Calculated properties

crystal & symmetry & functional & volume per atom [A^3/atom] \\
\hline
LaBiO₂Te & Cmcm, #63 & r2SCAN+rVV10 & 21.1 \\